HSE06@PBE predicts that the (110) facet of Cs<sub>2</sub>SiF<sub>6</sub> (Fm-3m, #225) (film 9.4 angstroms in thickness) has an ionization energy of 9.69 eV. MACE-MPA-0 (machine-learned potential) gives LiFe<sub>2</sub>ZnAs<sub>2</sub> (Pmma, #51) a volume per atom of 14.5 A^3/atom.